BaSrTi2O6 in P4/mmm was studied in r2SCAN (remark: doubtful), where its directional harmonic mean hole mass ⟨1/mh*⟩⁻¹ equals 1.180 m_e.
Within PBE, tetragonal ordered PbS0.2Te0.8 in I4/mmm (+1.5% biaxial strain in the (001) plane, other dimensions held) (remark: doubtful) is found to have a directional harmonic mean hole mass ⟨1/mh*⟩⁻¹ of 0.152 m_e.
Within PBE, hexagonal yttrium scandate in P6_3/mmc (+3% biaxial strain in the (0001) plane, other dimensions held) (remark: doubtful) is found to have a directional harmonic mean hole mass ⟨1/mh*⟩⁻¹ of 1.420 m_e.
Within PBE+D3(BJ), monoclinic ordered In0.5Al0.5Se in Cm (+1% uniaxial strain along [100]) is found to have a directional harmonic mean hole mass ⟨1/mh*⟩⁻¹ of 0.315 m_e, a strain energy Es of 0.447 meV/atom and a uniaxial stress (tension positive) of 0.629 GPa.
Within LDA, trigonal ordered Cd0.5Zn0.5S0.5Se0.5 in P3m1 (on the lattice of MgZnSSe) is found to have a directional harmonic mean hole mass ⟨1/mh*⟩⁻¹ of 0.294 m_e.
WGePbO6 in P2 (at 2 GPa) was studied in PBE, where its directional harmonic mean hole mass ⟨1/mh*⟩⁻¹ equals 2.702 m_e.
orthorhombic GaAl6NAs6 in Imm2 was studied in PBE, where its directional harmonic mean hole mass ⟨1/mh*⟩⁻¹ equals 0.215 m_e.
Within PBE, orthorhombic ordered PbZr0.5Ti0.5O3 in Pmm2 (remark: doubtful) is found to have a directional harmonic mean hole mass ⟨1/mh*⟩⁻¹ of 0.542 m_e.
Within LDA, a sheet of PbSe (+1% uniaxial strain in its plane, at right angles to a shortest lattice vector, other dimensions held) (remark: doubtful) is found to have a directional harmonic mean hole mass ⟨1/mh*⟩⁻¹ of 0.117 m_e.
trigonal MgIn2HfO6 in P-3m1 (+2.25% uniaxial strain along [11-20]) was studied in LDA (remark: doubtful), where its directional harmonic mean hole mass ⟨1/mh*⟩⁻¹ equals 1.653 m_e.
Within r2SCAN, triclinic SbTiNbO6 in P-1 is found to have a directional harmonic mean hole mass ⟨1/mh*⟩⁻¹ of 1.089 m_e.
CsLiZnF4 in P4/mmm (at 4 GPa) was studied in PBEsol, where its directional harmonic mean hole mass ⟨1/mh*⟩⁻¹ equals 1.453 m_e.
rhombohedral ordered Na0.5Li0.5TaO3 in R3 was studied in PBE, where its directional harmonic mean hole mass ⟨1/mh*⟩⁻¹ equals 2.788 m_e.
La2Si2O7 in Cmc21 was studied in PBEsol (remark: doubtful), where its directional harmonic mean hole mass ⟨1/mh*⟩⁻¹ equals 2.946 m_e.
orthorhombic ordered W0.5Mo0.5Se2 in Pmmn (+1% biaxial strain in the (010) plane, other dimensions held) was studied in PBE+D3(BJ), where its directional harmonic mean hole mass ⟨1/mh*⟩⁻¹ equals 0.850 m_e, its strain energy Es equals 2.631 meV/atom and its direction-averaged in-plane stress σip (positive for tension) equals 2.218 GPa.
Within r2SCAN, monoclinic In5BP6 in Cm is found to have a directional harmonic mean hole mass ⟨1/mh*⟩⁻¹ of 0.206 m_e.